the aqueous conversion of [La(H3SiO4)(H2O)7]²⁺ (square antiprismatic, singlet, ligand bound by 1 O, protonated at O ×3) to [La(H3SiO4)(H2O)8]²⁺ (capped square antiprismatic, singlet, ligand bound by 1 O, protonated at O ×3), balanced by liquid water; ligand, in any protonation state: silicate by r2SCAN-D4/SMD//B3LYP-D4 with no outer waters (remark: not checked against measurements) -> standard free energy change ΔG° at 25 °C 6.1 kJ/mol
the aqueous conversion of [In(C3H3NS)(H2O)5]³⁺ (octahedral, singlet, ligand bound by 1 ring N) to [In(C3H3NS)(H2O)6]³⁺ (pentagonal bipyramidal, singlet, ligand bound by 1 ring N), balanced by liquid water; ligand, in any protonation state: thiazole by LC-ωPBE-D3(BJ)/SMD//B3LYP-D4 with no outer waters (remark: not checked against measurements) -> standard free energy change ΔG° at 25 °C 24.2 kJ/mol
aqueous conversion of [Sn(C2H6O7P2)(H2O)2] (seesaw, singlet, ligand bound by 2 phosphoryl O, protonated at alcohol O and phosphoryl O ×2) to [Sn(C2H6O7P2)(H2O)] (trigonal pyramidal, singlet, ligand bound by 2 phosphoryl O, protonated at alcohol O and phosphoryl O ×2), balanced by liquid water; ligand, in any protonation state: 1-hydroxyethane-1,1-diphosphonate by ωB97M-V/SMD//B3LYP-D4 with 12 explicit outer waters and a learned potential's vibrations (remark: not checked against measurements; unsure by about 10 kJ/mol) -> standard free energy change ΔG° at 25 °C 10.0 kJ/mol
aqueous conversion of [Pb(OH)2(H2O)2] (distorted seesaw, singlet) to [Pb(OH)2(H2O)] (trigonal pyramidal, singlet), stoichiometry completed with H₂O(l) by PBE0-D3(BJ)/SMD//B3LYP-D4 with no outer waters (remark: not checked against measurements) -> standard free energy change ΔG° at 25 °C -7.4 kJ/mol
aqueous conversion of [In(C3H4N2)(H2O)5]³⁺ (octahedral, singlet, ligand bound by 1 ring N, protonated at ring N) to [In(C3H4N2)(H2O)6]³⁺ (pentagonal bipyramidal, singlet, ligand bound by 1 ring N, protonated at ring N), balanced by liquid water; ligand, in any protonation state: imidazole by PBE0-D3(BJ)/SMD//B3LYP-D4 with no outer waters (remark: not checked against measurements) -> standard free energy change ΔG° at 25 °C 22.9 kJ/mol
the aqueous conversion of [Cu(C2H3N)(H2O)3]⁺ (distorted tetrahedral, singlet, ligand bound by 1 N) to [Cu(C2H3N)(H2O)]⁺ (linear, singlet, ligand bound by 1 N), balanced by liquid water; ligand, in any protonation state: acetonitrile by LC-ωPBE-D3(BJ)/SMD//B3LYP-D4 with no outer waters (remark: not checked against measurements) -> standard free energy change ΔG° at 25 °C -5.7 kJ/mol
the aqueous conversion of [Y(NO3)(H2O)7]²⁺ (capped square antiprismatic, singlet, ligand bound by 2 O) to [Y(NO3)(H2O)6]²⁺ (square antiprismatic, singlet, ligand bound by 2 O), balanced by liquid water; ligand, in any protonation state: nitrate by LC-ωPBE-D3(BJ)/SMD//B3LYP-D4 with no outer waters (remark: not checked against measurements) -> standard free energy change ΔG° at 25 °C -7.4 kJ/mol
aqueous conversion of [Cu(C3H4N2)(OH)(H2O)3]⁺ (square pyramidal, doublet, ligand bound by 1 ring N, protonated at ring N) to [Cu(C3H4N2)(OH)(H2O)2]⁺ (square planar, doublet, ligand bound by 1 ring N, protonated at ring N), balanced by liquid water; ligand, in any protonation state: imidazole by LC-ωPBE-D3(BJ)/SMD//B3LYP-D4 with no outer waters (remark: not checked against measurements) -> standard free energy change ΔG° at 25 °C -2.9 kJ/mol
the aqueous conversion of [Cu(HO2)(OH)(H2O)3] (square pyramidal, doublet, ligand bound by 1 O, protonated at O) to [Cu(HO2)(OH)(H2O)2] (square planar, doublet, ligand bound by 1 O, protonated at O), balanced by liquid water; ligand, in any protonation state: peroxide by ωB97M-V/SMD//B3LYP-D4 with 12 explicit outer waters and a learned potential's vibrations (remark: not checked against measurements; unsure by about 10 kJ/mol) -> standard free energy change ΔG° at 25 °C 33.0 kJ/mol
the aqueous conversion of [BaF(OH)(H2O)7] (distorted tricapped trigonal prismatic, singlet) to [BaF(OH)(H2O)5] (capped trigonal prismatic, singlet), balanced by liquid water by LC-ωPBE-D3(BJ)/SMD//B3LYP-D4 with no outer waters (remark: not checked against measurements) -> standard free energy change ΔG° at 25 °C -13.1 kJ/mol
aqueous conversion of [Zn(C2O4)2(H2O)]²⁻ (trigonal bipyramidal, singlet, ligand bound by 4 carboxyl O) to [Zn(C2O4)2]²⁻ (tetrahedral, singlet, ligand bound by 4 carboxyl O), balanced by liquid water; ligand, in any protonation state: oxalate by PBE0-D3(BJ)/SMD//B3LYP-D4 with no outer waters (remark: not checked against measurements) -> standard free energy change ΔG° at 25 °C 7.9 kJ/mol
reaction [GaF4(H2O)2]⁻ (octahedral, singlet) → [GaF4(H2O)]⁻ (trigonal bipyramidal, singlet) in water, stoichiometry completed with H₂O(l) by LC-ωPBE-D3(BJ)/SMD//B3LYP-D4 with no outer waters (remark: not checked against measurements) -> standard free energy change ΔG° at 25 °C -10.8 kJ/mol
aqueous conversion of [Zr(C2O4)(OH)2(H2O)3] (pentagonal bipyramidal, singlet, ligand bound by 2 carboxyl O) to [Zr(C2O4)(OH)2(H2O)4] (dodecahedral, singlet, ligand bound by 2 carboxyl O), balanced by liquid water; ligand, in any protonation state: oxalate by ωB97M-V/SMD//B3LYP-D4 with no outer waters (remark: not checked against measurements) -> standard free energy change ΔG° at 25 °C 19.7 kJ/mol
aqueous conversion of [Y(C5H7O2)(H2O)6]²⁺ (dodecahedral, singlet, ligand bound by 2 carbonyl O) to [Y(C5H7O2)(H2O)7]²⁺ (tricapped trigonal prismatic, singlet, ligand bound by 2 carbonyl O), balanced by liquid water; ligand, in any protonation state: acetylacetonate by LC-ωPBE-D3(BJ)/SMD//B3LYP-D4 with no outer waters (remark: not checked against measurements) -> standard free energy change ΔG° at 25 °C 19.4 kJ/mol
aqueous conversion of [Ni(C2H7NO)2(H2O)2]²⁺ (octahedral, triplet, ligand bound by 2 alcohol OH and 2 amine N, protonated at coordinated alcohol O ×2) to [Ni(C2H7NO)2(H2O)3]²⁺ (octahedral, triplet, ligand bound by 1 alcohol OH and 2 amine N, protonated at alcohol O and coordinated alcohol O), balanced by liquid water; ligand, in any protonation state: ethanolamine by r2SCAN-D4/SMD//B3LYP-D4 with no outer waters (remark: not checked against measurements) -> standard free energy change ΔG° at 25 °C 12.8 kJ/mol
aqueous conversion of [Fe(C4H4O5)(H2O)4]⁺ (octahedral, sextet, ligand bound by 1 alcohol O and 1 carboxyl O, protonated at carboxyl O) to [Fe(C4H4O5)(H2O)3]⁺ (octahedral, sextet, ligand bound by 1 alcohol O and 2 carboxyl O, protonated at carboxyl O), balanced by liquid water; ligand, in any protonation state: L-malate by ωB97M-V/SMD//B3LYP-D4 with no outer waters (remark: not checked against measurements) -> standard free energy change ΔG° at 25 °C 11.1 kJ/mol
aqueous conversion of [Ni(C6H4O2)(H2O)4] (octahedral, triplet, ligand bound by 2 phenolic O) to [Ni(C6H5O2)(OH)(H2O)4] (octahedral, triplet, ligand bound by 1 phenolic O, protonated at phenolic O), balanced by liquid water; ligand, in any protonation state: catecholate by LC-ωPBE-D3(BJ)/SMD//B3LYP-D4 with no outer waters (remark: not checked against measurements; a structure keeps a stray imaginary mode) -> standard free energy change ΔG° at 25 °C 35.0 kJ/mol
aqueous conversion of [B(C6H6O7)(OH)(H2O)] (tetrahedral, singlet, ligand bound by 1 alcohol O and 1 carboxyl O, protonated at carboxyl O ×2) to [B(C6H6O7)(OH)] (trigonal planar, singlet, ligand bound by 1 alcohol O and 1 carboxyl O, protonated at carboxyl O ×2), balanced by liquid water; ligand, in any protonation state: citrate by ωB97M-V/SMD//B3LYP-D4 with 12 explicit outer waters and a learned potential's vibrations (remark: not checked against measurements; unsure by about 10 kJ/mol) -> standard free energy change ΔG° at 25 °C 5.0 kJ/mol
aqueous conversion of [Ni(C6H5O3)(H2O)4]⁺ (octahedral, triplet, ligand bound by 1 carbonyl O and 1 phenolic O) to [Ni(C6H5O3)(H2O)3]⁺ (square pyramidal, triplet, ligand bound by 1 carbonyl O and 1 phenolic O), balanced by liquid water; ligand, in any protonation state: maltolate by LC-ωPBE-D3(BJ)/SMD//B3LYP-D4 with no outer waters (remark: not checked against measurements) -> standard free energy change ΔG° at 25 °C 14.6 kJ/mol
aqueous conversion of [Ni(C2H3O3)(H2O)4]⁺ (octahedral, triplet, ligand bound by 1 alcohol OH and 1 carboxyl O, protonated at coordinated alcohol O) to [Ni(C2H3O3)(H2O)5]⁺ (octahedral, triplet, ligand bound by 1 carboxyl O, protonated at alcohol O), balanced by liquid water; ligand, in any protonation state: glycolate by ωB97M-V/SMD//B3LYP-D4 with 12 explicit outer waters and a learned potential's vibrations (remark: not checked against measurements; unsure by about 10 kJ/mol) -> standard free energy change ΔG° at 25 °C 17.0 kJ/mol
the aqueous conversion of [Zn(H2PO2)(H2O)5]⁺ (octahedral, singlet, ligand bound by 1 O) to [Zn(H2PO2)(H2O)4]⁺ (trigonal bipyramidal, singlet, ligand bound by 1 O), balanced by liquid water; ligand, in any protonation state: hypophosphite by ωB97M-V/SMD//B3LYP-D4 with no outer waters (remark: not checked against measurements) -> standard free energy change ΔG° at 25 °C 8.6 kJ/mol
aqueous conversion of [Ni(NO3)2(H2O)4] (octahedral, triplet, ligand bound by 2 O) to [Ni(NO3)2(H2O)2] (octahedral, triplet, ligand bound by 4 O), balanced by liquid water; ligand, in any protonation state: nitrate by LC-ωPBE-D3(BJ)/SMD//B3LYP-D4 with no outer waters (remark: not checked against measurements) -> standard free energy change ΔG° at 25 °C 6.6 kJ/mol
aqueous conversion of [SiF(OH)4]⁻ (trigonal bipyramidal, singlet) to [SiOF(OH)2]⁻ (tetrahedral, singlet), stoichiometry completed with H₂O(l) by r2SCAN-D4/SMD//B3LYP-D4 with no outer waters (remark: not checked against measurements) -> standard free energy change ΔG° at 25 °C 6.4 kJ/mol
aqueous conversion of [Ni(C2HO4)(H2O)5]⁺ (octahedral, triplet, ligand bound by 1 carboxyl O, protonated at carboxyl O) to [Ni(C2HO4)(H2O)4]⁺ (octahedral, triplet, ligand bound by 2 carboxyl O, protonated at carboxyl O), balanced by liquid water; ligand, in any protonation state: oxalate by PBE0-D3(BJ)/SMD//B3LYP-D4 with no outer waters (remark: not checked against measurements) -> standard free energy change ΔG° at 25 °C -0.9 kJ/mol